First-principles data

1. HfPtS2Se2 in Imm2, #44, (110) slab, 5.3-Å-thick slab: BLYP VBM depth below vacuum 5.3 eV
2. In2AlPAs2 in Cm, (010) surface, 4.2 Å film: PBE0@PBE VBM depth below vacuum 6.2 eV
3. Li2Zn2PAs in R3m, (11-20) surface, 6.2 Å film: LDA VBM depth below vacuum 4.4 eV
4. Ge5Si in Imm2, #44, (010) slab, H-passivated thin film, t = 6.1 Å: PBE VBM depth below vacuum 4.8 eV
5. orthorhombic tridymite (silica) in C2221, #20, (110) slab, 8.7-Å-thick slab: PBEsol VBM depth below vacuum 8.3 eV [experiment: SiO2 (amorphous): ionisation energy = 9.4 eV]
6. gallium oxide (Ga2O3), slab cut parallel to the (100) plane, ≈12 Å thick, Ga → In substitution at the outermost Ga sites: PBEsol VBM depth below vacuum 6.7 eV
7. brookite titanium dioxide, (010) slab, 9.2-Å-thick slab: LDA VBM depth below vacuum 8.2 eV [experiment: TiO2 (anatase, I41/amd): ionisation energy = 7.3 eV (valence band maximum relative to vacuum)]
8. silicon (Si), (001) slab, H-passivated thin film, t = 6.8 Å: r²SCAN VBM depth below vacuum 5.5 eV
9. germanium diselenide (GeSe2) in Fdd2, #43, (010) slab, 21.3-Å-thick slab: PBE+D3 VBM depth below vacuum 5.8 eV
10. Ge2Si3 in C2/m, #12, (001) slab, H-passivated thin film, t = 5.4 Å: PBE VBM depth below vacuum 5.3 eV
11. Al4As2PSb in R3m, #160, (11-20) slab, 6.1-Å-thick slab: AM05 VBM depth below vacuum 4.9 eV
12. AlGaN2 in Pmn21, #31, (100) slab, 6.3-Å-thick slab: LDA VBM depth below vacuum 6.1 eV
13. B2NP in R3m, (11-20) surface, 10.1 Å film: r²SCAN VBM depth below vacuum 4.8 eV
14. SbScSeTe2 in R3m, #160, 2D sheet, N = 2 layers: r²SCAN+D3(BJ) (remark: doubtful) VBM depth below vacuum 4.5 eV
15. C2SiZr in P63mc, #186, (11-20) slab, 6.6-Å-thick slab: PBEsol VBM depth below vacuum 3.5 eV
16. Sb2Te3 in R-3m, sheet, 3 layers: r²SCAN+D3(BJ) VBM depth below vacuum 4.6 eV
17. Al4GeO8 in C2/m, #12, (001) slab, 22.7-Å-thick slab: r²SCAN VBM depth below vacuum 6.9 eV
18. rock-salt aluminum nitride, (001) slab, 14.2-Å-thick slab: HSE06@PBE VBM depth below vacuum 5.6 eV [experiment: AlN (P63mc): ionisation energy = 9.5 eV (air-exposed epitaxial film, unchanged after sputter and anneal, synchrotron ARUPS)]
19. sodium bismuth sulfide (NaBiS2) in R-3m, #166, (11-20) slab, 16.1-Å-thick slab: PBE+D3(BJ) VBM depth below vacuum 4.8 eV
20. corundum-type indium oxide, (0001) slab, 9.8-Å-thick slab: PBE VBM depth below vacuum 6.4 eV [experiment: In2O3 (Ia-3): ionisation energy = 8.15 eV]
21. GeSSnTe in R3m, #160, (11-20) slab, 6.3-Å-thick slab: LDA VBM depth below vacuum 5.0 eV
22. Ca2ClSb in P3m1, #156, (11-20) slab, 9.2-Å-thick slab: HSE06@PBE VBM depth below vacuum 4.4 eV
23. Hf2ZrS3Se3 in Cm, sheet, 3 layers: r²SCAN (remark: doubtful) VBM depth below vacuum 6.0 eV
24. titanium disulfide (TiS2) in P63/mmc, #194, 2D sheet, N = 2 layers: LDA VBM depth below vacuum 6.5 eV
25. Mg2Te5Zn3 in R3m, #160, (010) slab, 6.6-Å-thick slab: HSE06+D3(BJ)-ATM VBM depth below vacuum 6.0 eV
26. PbSiGe2 in P3m1, (11-20) surface, 10.4 Å film: PBEsol VBM depth below vacuum 4.6 eV
27. AlN2Sc in P4/mmm, #123, (110) slab, 4.3-Å-thick slab: PBEsol VBM depth below vacuum 3.5 eV
28. Al4BSb5 in Imm2, #44, (100) slab, 8.4-Å-thick slab: HSE06 VBM depth below vacuum 5.3 eV
29. Hf3S8Ti in P2/m, #10, 2D sheet, N = 2 layers: PBE+D3(BJ) VBM depth below vacuum 6.2 eV
30. SeTeW, bismuth-for-tungsten substitution (Bi_W) in a sheet, 1 in every 12 substituted: WC VBM depth below vacuum 4.8 eV
31. wurtzite CdS in P63mc, (10-10) surface, 10.9 Å film: PBE+D3(BJ) VBM depth below vacuum 6.0 eV [experiment: CdS (P63mc): ionisation energy = 7.21 eV]
32. NaAsF6, (001) film, about 8 Å thick (on the ordered crystal's own axes), with Br for the outermost F: HSE06 VBM depth below vacuum 8.5 eV